Simulation summary

OFR2 run on VW3 in Immm (remark: doubtful: the average over energy may be far from the value at the Fermi level itself, and can even change the other way) finished: electronic DOS in a window of about ±0.4 eV centered on the Fermi energy = 0.462 states/eV per atom
rMS-RPBEl run on ordered NbWS2.5Se1.5 in P1 finished: electronic DOS in a window of about ±0.4 eV centered on the Fermi energy = 0.373 states/eV per atom
DFT-PBEsol run on C11b Cr2Al, beryllium substitutional on aluminum, 1 of 9 replaced finished: electronic DOS in a window of about ±0.4 eV centered on the Fermi energy = 0.778 states/eV per atom
mBEEF run on MoRu2Ni in P4/mmm finished: electronic DOS in a window of about ±0.4 eV centered on the Fermi energy = 0.717 states/eV per atom